With ωB97M-V//ωB97X-D3(BJ), we obtain for the gas-phase dissociative ionization e⁻ + W(CO)2(PH3) → W(CO)2⁺ + PH3 + 2 e⁻ (remark: not checked against measurements; unsure, as CCSD(T) disagrees; a ground state's spin is unsure) a thermodynamic threshold energy at 0 K of 8.94 eV.
Calculations on the gas-phase dissociative electron attachment e⁻ + AuMe3 → AuMe2⁻ + CH3 with B2GP-PLYP-D3(BJ)//ωB97X-D3(BJ) (remark: not checked against measurements) yield a thermodynamic threshold energy at 0 K of -0.95 eV.
Calculations on the gas-phase dissociative electron attachment e⁻ + GeH2(tBu) → GeH(tBu) + H⁻ with PBE0-D3(BJ)//ωB97X-D3(BJ) (remark: not checked against measurements) yield a thermodynamic threshold energy at 0 K of 1.85 eV.
Calculations on the gas-phase dissociative ionization e⁻ + LaMeCl2 → LaCl2 + CH3⁺ + 2 e⁻ with r²SCAN-D4//ωB97X-D3(BJ) (remark: not checked against measurements) yield a thermodynamic threshold energy at 0 K of 12.72 eV.
With ωB97M-V//ωB97X-D3(BJ), we obtain for the gas-phase electron-impact dissociative ionization e + Ir(CO)(PH3) → Ir(PH3)⁺ + CO + 2e (remark: not checked against measurements) a thermodynamic threshold energy at 0 K of 9.56 eV.
Calculations on the formation of the TiF(OH)2⁺/F⁻ ion pair in electron collisions with free TiF2(OH)2 molecules with PBE0-D3(BJ)//ωB97X-D3(BJ) (remark: not checked against measurements) yield a thermodynamic threshold energy at 0 K of 10.36 eV.
Calculations on dissociative ionization of gas-phase PFBr2 by electron impact to give PFBr⁺ + Br + 2e⁻ with PBE0-D3(BJ)//ωB97X-D3(BJ) (remark: not checked against measurements) yield a thermodynamic threshold energy at 0 K of 11.48 eV.
Calculations on the formation of the MoI⁺/I⁻ ion pair in electron collisions with free MoI2 molecules with CCSD(T)//ωB97X-D3(BJ) (remark: not checked against measurements) yield a thermodynamic threshold energy at 0 K of 7.38 eV.